According to r2SCAN on HSE06 geometries, an iron interstitial (Fe$_{i}$) in m-hafnium oxide (charge -1, spin 1/2, about C1 symmetry, nucleus: Hf with 7 O at 2.05 to 2.30 Å and 1 Fe at 2.62 Å, 2.62 Å from the atom with the most spin) (remark: hardly checked against measurements for such a metal; the orbital term is left out, and may be large; the isotropic part lacks core polarization) has an A$_{iso}$(¹⁷⁷Hf) of -14.6 MHz and a ¹⁷⁷Hf anisotropic hyperfine parameter b (A∥ = a + 2b) of -1.99 MHz.

According to r2SCAN+rVV10, monoclinic (P21/c) HfO2 with Sr on 3.12% of the cation sites and compensating vacancies on 1.56% of the O sites (stress-free, one quasi-random Hf31SrO63 cell) has a mean Born effective charge on Sr atoms of 2.68 e, a mean Born effective charge on Hf atoms of 5.11 e and a mean Born effective charge on O atoms of -2.56 e.

At the r2SCAN+rVV10 level, wurtzite-structure AlN containing 8.33 at.% magnesium and 8.33 at.% silicon relative to total cations ((0001) film, in-plane biaxial strain +1%, a single quasi-random Al$_{40}$Mg$_4$Si$_4$N$_{48}$ configuration) (remark: this method missed its lab check) shows an electromechanical coupling coefficient k_t² of 9.2 %.

According to rev-vdW-DF2, an ordered monolayer of the thiol C12H10S (R-SH → RS* + ½ H2, R = biphenyl-4-yl) on bare Ru(0001) (4.54 molecules per nm², 2 per cell) (remark: not checked against measurements) has a grafting energy per molecule from the vapour onto the ungrafted surface (favourable when negative) of -2.71 eV, an area-normalized reaction energy with respect to the uncoated substrate and the vapor (negative values favorable) of -12.3 eV/nm² and a work function Φ of the uncoated substrate of 5.34 eV.

According to r2SCAN with HSE06 band edges, an argon interstitial (Ar$_{i}$) in cubic yttrium oxide [Ia$\bar{3}$, #206] (dopant-favourable growth limit, μ_Ar − μ_Ar(elemental) = 0 eV) (remark: a lower state may be missing; the guest may have taken a host atom's site; not checked against measurements) has a formation energy at the VBM for charge state +2 of 2.38 eV.

According to RPBE//rev-vdW-DF2, the reaction cyclo[C(CH2CH3)(O)CHCHCHCHCH]* → PhEt* + O* on Mo(321) (PhEt: ethylbenzene) (remark: not checked against measurements) has a surface reaction energy ΔE, each adsorbate in its own cell of -1.49 eV.

According to r2SCAN, a Zn atom (bonded to 4 O; 3.36 Å from the defect) at an O vacancy holding two H (charge 0; as two H on metals; the missing O was bonded to 1 In and 3 Zn; nearest metals Zn at 1.9 Å, Zn at 2.1 Å, Zn at 2.2 Å, In at 2.3 Å and Zn at 3.0 Å) in non-crystalline In-Zn oxide of metal composition In:Zn = 1:3 (remark: such values missed their lab check; a learned potential made the glass) has a ⁶⁷Zn NQCC (C_Q) of 19.5 MHz and an electric-field-gradient (EFG) asymmetry η of 0.68.

At the HSE06 ΔSCF on r2SCAN geometries level, a sulfur-on-oxygen substitution neighboring a tin-on-silicon substitution (S$_{O}$–Sn$_{Si}$) in alpha-quartz silica (charge 0, atom: S with 1 Si at 2.08 Å and 1 Sn at 2.31 Å, part of the defect) (remark: such values missed their lab check, which had only other elements) shows a S 2p BE shift referenced to the sulfur-on-oxygen defect with charge 0 of 0.28 eV.

At the r2SCAN level, a Ga atom (bonded to 4 O; 3.70 Å from the defect) at interstitial H (charge -1; as H on metal; nearest metals In at 1.8 Å, In at 2.1 Å, In at 2.9 Å, In at 2.9 Å and In at 3.2 Å) in amorphous In-Ga-Zn oxide (In:Ga:Zn = 10:1:1) (remark: not checked against measurements; a learned potential made the glass; usually not the lowest form at this charge; without the cell's charged background, about 0.2 eV higher per unit of positive charge; with the core hole its sign may differ) shows an initial-state Ga 1s core-level shift (CLS) from the mean Ga binding energy in the defect-free film of 0.22 eV and an initial-state Ga 1s core-level binding energy shift relative to the same atom in the defect-free structure of 0.17 eV.

At the r2SCAN level, an O atom (bonded to 1 In and 2 Ga at 1.85 to 2.14 Å) in amorphous InGaZnO4 of low density (5.24 g/cm³) (defect-free, quenched sample 7) (remark: such values missed their lab check; a learned potential made the glass) shows a ¹⁷O NMR quadrupolar coupling parameter C_Q of 5.71 MHz and an electric-field-gradient (EFG) asymmetry η of 0.36.

At the transition-state theory on optB88-vdW//r2SCAN+rVV10 level, MoCl5 adsorbed on a full inhibitor layer of dichlorodimethylsilane (bound by SiMe2Cl2 → SiC2H6* + 2 Cl*; 2.0 per nm²) on bare W(110) (1.48 nm² cell) (remark: not checked against measurements; the inhibitors move aside, over an unknown barrier; with estimated vibrations) shows an Arrhenius parameter E$_a$ of molecular desorption at 400 °C of 2.27 eV, a log10 of the rate constant for non-dissociative desorption in s⁻¹ at 250 °C of -3.2, a log10 of the rate constant for non-dissociative desorption in s⁻¹ at 400 °C of 1.7 and a log10 of the rate constant for non-dissociative desorption in s⁻¹ at 550 °C of 4.8.

At the r2SCAN-D4//ωB97X-D3(BJ) level, CF$_2$I–CF$_2$I bond cleavage in gas-phase CF$_2$ICF$_2$I (parent molecule: tetrafluoro-1,2-diiodoethane) (remark: not checked against measurements) shows a BDE at 0 K of 3.26 eV.

According to rev-vdW-DF2//r2SCAN+rVV10, the reaction [C6H6N]* + Ru(tmm)(CO)3 → [C6H6N]Ru(tmm)(CO)2* + CO (Ru(tmm)(CO)3 = tricarbonyl(trimethylenemethane)ruthenium) at a full inhibitor layer of aniline (bound by aniline → C6H6N* + ½ H2; 4.5 per nm²) on TiN (100), bare (simulation cell cross-section 1.78 nm²) (remark: not checked against measurements; from a constrained structure, not a true saddle; its electronic state is in doubt) has an activation barrier relative to the adsorbed state of 5.92 eV.

According to r2SCAN, an extra Zn atom in porous OSG (SiCOH) with CH3:Si = 2:3 (q = +2 e, Fermi level in mid-gap, arithmetic mean over the global-minimum sites of the cells) (remark: not checked against measurements; the glass is a bond-switching model) has an incorporation energy with respect to bulk Zn of 3.78 eV and a solution energy relative to a free Zn atom of 2.31 eV.

At the r2SCAN level, a boron interstitial (B$_{i}$) in cubic aluminum arsenide (defect charge of +1) shows an on-site IFC of B (softest axis) of 2.4 eV/Å², an intermediate principal on-site spring constant k$_{mid}$ of boron of 2.4 eV/Å² and a largest eigenvalue of the on-site force-constant matrix of B of 36.3 eV/Å².

At the PBEsol ΔSCF on r2SCAN geometries level, an Al atom (bonded to 3 O at 1.81 to 2.02 Å and 1 W at 2.69 Å; 2.6 Å into the amorphous Al2O3 from the electrode's outer plane) in a stack of amorphous Al2O3 between W(110) electrodes (remark: atoms' shifts narrowly missed their lab check; one small model of the interface; the stack has a lower, rebuilt form; the shift's zero is unsure by a few tenths of an eV; the frozen core made Al's shifts 12% off in test molecules) shows an Al 2p binding energy shift relative to the average in amorphous Al$_2$O$_3$ at 3 to 5.5 Å from the metal of -1.42 eV, an initial-state shift of the aluminum 2p binding energy from its average in the amorphous Al$_2$O$_3$ at distances of 3 to 5.5 Å from the metal of -0.47 eV and a final-state contribution to the Al 2p core-level shift relative to the mean line in amorphous Al$_2$O$_3$ 3 to 5.5 Å from the metal of -0.95 eV.